Simulation summary

kotulskite (PdTe), (11-20) surface, 12.5 Å thick film; DFT-LDA (remark: doubtful: it includes the strain energy of another functional's geometry); surface energy σ: 0.70 J/m2
Zr₈Sc(10-10) surface (P6/mmm), 22.3 Å thick film; PET-MAD-S 1.6 (machine-learned potential); surface energy σ: 1.96 J/m2
Pd₂Cr₃(110) surface (I4/mmm), 7.8 Å thick film; r2SCAN meta-GGA; surface energy σ: 2.22 J/m2
Cd₂MgSTe₂(010) surface (Imm2), 6.6 Å thick film; PET-OMat-S+D3(BJ) (machine-learned potential); surface energy σ: 0.42 J/m2
Al₂Ga₂NP₃(11-20) surface (R3m), 3.7 Å thick film; r2SCAN meta-GGA; surface energy σ: 0.48 J/m2
Nb5Ru3 (P4/mmm), (110) surface, 11.2 Å film; WC (remark: doubtful: it includes the strain energy of another functional's geometry); surface energy σ: 2.48 J/m2
Al₂InB₂As₅(11-20) surface (R3m), 7.6 Å thick film; DFT (PBEsol); surface energy σ: 0.45 J/m2
PtRuHfSi₂(100) surface (I-4m2), 7.9 Å thick film; HSE06 hybrid DFT (remark: doubtful: it includes the strain energy of another functional's geometry); surface energy σ: 2.34 J/m2
TiSi₂C₃(100) surface (Imm2), 9.4 Å thick film; optB86b-vdW (remark: doubtful: it includes the strain energy of another functional's geometry); surface energy σ: 2.43 J/m2
Ga₂Au₂Sb(0001) surface (P6₃/mmc), 12.8 Å thick film; DFT-LDA (remark: doubtful: it includes the strain energy of another functional's geometry); surface energy σ: 0.86 J/m2
InNbTi₂(110) surface (P4/mmm), 4.7 Å thick film; DFT (PBEsol); surface energy σ: 1.87 J/m2
Cd₂Ba(110) surface (Imma), 4.4 Å thick film; r2SCAN meta-GGA; surface energy σ: 0.58 J/m2
La6CO5 (C2/m), (010) surface, 10.9 Å film; r2SCAN+D3(BJ)-ATM; surface energy σ: 1.29 J/m2
InMg₅(100) surface (Amm2), 6.5 Å thick film; TM (remark: doubtful: it includes the strain energy of another functional's geometry); surface energy σ: 0.91 J/m2
ZnMgO₂(100) surface (P-4m2), 4.9 Å thick film; SevenNet-l3i5+D3(BJ) (machine-learned potential); surface energy σ: 1.43 J/m2
FeB4 (Pnnm), (010) surface, 5.3 Å film; DFT (PBEsol); surface energy σ: 4.09 J/m2
Sc3RuAl3Sn2 (P-62m), (10-10) surface, 6.0 Å film; SevenNet-l3i5 (machine-learned potential); surface energy σ: 1.00 J/m2
wolframite-type MoNiO₄(001) surface, 9.7 Å thick film; SevenNet-0 (machine-learned potential) (remark: not the ground state); surface energy σ: 0.77 J/m2
SnSeTe(110) surface (C2/m), 7.6 Å thick film; DFT-LDA (remark: doubtful: it includes the strain energy of another functional's geometry); surface energy σ: 0.42 J/m2
Hf₂N₂Se(11-20) surface (P6₃/mmc), 3.6 Å thick film; PET-OMat-S (machine-learned potential); surface energy σ: 1.17 J/m2
Al₄PAsSb₂(11-20) surface (P3m1), 10.3 Å thick film; DFT (PBEsol); surface energy σ: 0.54 J/m2
NiBiO4 (I41md), (110) surface, 4.7 Å film; MACE-MPA-0 (machine-learned potential); surface energy σ: 0.54 J/m2
avogadrite (KBF₄), (010) surface, 8.2 Å thick film; r2SCAN+rVV10; surface energy σ: 0.31 J/m2
CaScNi2Al4 (Amm2), (010) surface, 10.0 Å film; DFT (PBEsol); surface energy σ: 1.64 J/m2
WCaO₄(010) surface (P2/c), 17.3 Å thick film; r2SCAN meta-GGA; surface energy σ: 0.40 J/m2
Ni₂ZrSc(110) surface (Fm-3m), 4.5 Å thick film; GAM; surface energy σ: 1.62 J/m2
CoFeMn₂(100) surface (I4/mmm), 5.2 Å thick film; DFT (PBEsol) (remark: doubtful); surface energy σ: 3.26 J/m2
MoEuO₄(001) surface (I4₁/a), 5.8 Å thick film; PET-OMat-S (machine-learned potential); surface energy σ: 0.35 J/m2
PdHfSi(10-10) surface (P-62m), 13.2 Å thick film; DFT (PBEsol); surface energy σ: 2.17 J/m2
NbAlO₄(010) surface (C2/c), 10.1 Å thick film; r2SCAN meta-GGA; surface energy σ: 1.68 J/m2
WV(100) surface (Cmmm), 13.8 Å thick film; r2SCAN+D3(BJ)-ATM (remark: doubtful: it includes the strain energy of another functional's geometry); surface energy σ: 3.82 J/m2
Pd₃Pt₂Y(0001) surface (R-3m), 21.1 Å thick film; DFT (PBEsol); surface energy σ: 1.62 J/m2